oxygen vacancy with incorporated nitrogen near the interface between amorphous Al$_{2}$O$_{3}$ and the amorphous InGa$_{3}$Zn$_{2}$O$_{8}$ beneath it (0.4 angstroms inside the Al$_{2}$O$_{3}$ (amorphous) from interface 2) was studied in r2SCAN meta-GGA (remark: one site in one model; one charge is only metastable; includes a wider rearrangement of the stack; the same calculation in HSE06 missed its lab check), where its transition level above valence band of amorphous InGa3Zn2O8 (+1/0) equals 2.22 eV.
an O vacancy with added H near the interface of amorphous HfO2 on amorphous InGa3Zn2O8 (2.5 Å into the amorphous InGa3Zn2O8 from interface 1) was studied in HSE06 hybrid DFT (remark: one site in one model; one charge is only metastable; the glass itself may hold the carrier; the passivant doesn't stay bonded at the defect; includes a wider rearrangement of the stack; this method missed its lab check), where its transition level above valence band of amorphous InGa3Zn2O8 (+3/+1) equals 3.07 eV.